Computed values

monoclinic Ba3ScPtBi4 (space group Cm), nonmagnetic calculation by DFT-r2SCAN → crystallographic density Dx 7.75 g/cc, cohesive energy of the solid 3.77 eV per atom, total DOS at the Fermi energy 0.347 per eV per atom
hexagonal TiFePd6 (space group P63/mmc) by DFT-r2SCAN → crystallographic density Dx 10.55 g/cc, decomposition energy ΔEd (compound minus competing phases) 30 meV atom⁻¹, cohesive energy of the solid 4.63 eV per atom, total DOS at the Fermi energy 0.21 per eV per atom
trigonal K2LiCrH6 (space group P-3m1) by DFT-r2SCAN → volume 14 Å^3/atom
orthorhombic Zr2SiN4 (space group Pbam) by DFT-r2SCAN → volume 11 Å^3/atom
tetragonal BaSr7Ti4Tc4O24 (space group P4/mmm) by DFT-r2SCAN → formation energy per atom -2.9 eV per atom
monoclinic VCr2CoAs3 (space group C2/m) by r2SCAN+rVV10 → formation energy per atom -0.3 eV per atom
cubic Ta3Mo12Co (space group Pm-3m), double counting: fixed, bands: r2scan, kelvin: 600 by r2SCAN+DMFT at 600 K with a fixed double counting → magnetic-ion share of the DMFT DOS at the gap edge where that share is smaller (0 if gapless or if a wide band sets the gap) 0.00 %
Gd2Mg2O5 (space group P-3m1) by DFT-r2SCAN → calculated Eg^dir 4.20 eV
Y2CuHfO6 (space group Pbcn) by DFT-r2SCAN → largest site-resolved magnetic moment 0.53 Bohr magnetons, saturation magnetization 0.00 T, ferromagnetic stabilization energy relative to the lowest competing magnetic order -114 meV per magnetic atom
orthorhombic Nb2MnBe2Al (space group Cmcm) by DFT-PBEsol → incompressibility 161 GPa
monoclinic Cu4O (space group C2/m) by DFT-r2SCAN → formation energy per atom -0.3 eV per atom
rhombohedral LiMg6CrV6O14 (space group R-3) by r2SCAN+U → formation energy per atom -2.5 eV per atom
PtGaAlO5 (space group P-1) by DFT-r2SCAN → crystallographic density Dx 7.98 g/cc, cohesive energy of the solid 5.16 eV per atom
rhombohedral Rb2HgP (space group R-3m) by r2SCAN+rVV10 → volume 37 Å^3/atom
Al2GeO5 (space group Pnnm) by r2SCAN+rVV10 → crystallographic density Dx 3.82 g/cc, decomposition energy ΔEd (compound minus competing phases) 38 meV atom⁻¹, cohesive energy of the solid 6.01 eV per atom
orthorhombic CaW2O6 (space group Pmn21) by r2SCAN+U → formation energy per atom -2.4 eV per atom
half-Heusler LaAuPb by DFT-r2SCAN → calculated Eg 0.0 eV
CaYH4 (space group P4/mmm), (201) surface by DFT-r2SCAN → specific surface energy 0.8 J/m2
monoclinic Mn4W2O9 (space group Cc) by r2SCAN+U → shear modulus of elasticity 57 GPa, tensile modulus 153 GPa
orthorhombic CoNb8Si2Te8 (space group Pccm) by r2SCAN+rVV10 → volume 25 Å^3/atom
monoclinic CsCuTe3 (space group C2/c) by DFT-HSE06 → calculated Eg^dir 0.81 eV, calculated band gap with SOC 0.50 eV
triclinic Ba2Ru2ZnSb4 (space group P-1) by DFT-r2SCAN → largest site-resolved magnetic moment 0.36 Bohr magnetons, saturation magnetization 0.00 T, magnitude of the spin polarization at the Fermi level 0.00 %
orthorhombic RaAu2SnS4 (space group Pban) by DFT-HSE06 → calculated Eg 2.5 eV
orthorhombic HfO2 (space group Pca21), (110) surface by DFT-r2SCAN → specific surface energy 1.8 J/m2
orthorhombic Hf2CuSi3 (space group Cmcm) by DFT-r2SCAN → volume 16 Å^3/atom
cubic SrC2 (space group Pa-3) by DFT-PBEsol → crystallographic density Dx 3.27 g/cc, decomposition energy ΔEd (compound minus competing phases) 206 meV atom⁻¹; vs expt.: SrC2 (tetragonal, I4/mmm): density 3.2 g/cm³
Ag2TiSnO6 (space group P-1) by r2SCAN+rVV10 → volume 12 Å^3/atom
Hf2Os6B (space group Fm-3m) by DFT-r2SCAN → net magnetization 0.0 μB/atom
orthorhombic LiNbVMoB6 (space group Pnma) by DFT-r2SCAN → net magnetization 0.0 μB/atom
orthorhombic HfPtCu (space group Cmcm), (011) surface by DFT-r2SCAN → specific surface energy 1.9 J/m2
rhombohedral Mn5Rh4Pt (space group R-3m) by DFT-r2SCAN → shear modulus of elasticity 79 GPa, tensile modulus 207 GPa
monoclinic CrPoBr (space group P21/m) by r2SCAN+rVV10 → shear modulus of elasticity 14 GPa, tensile modulus 37 GPa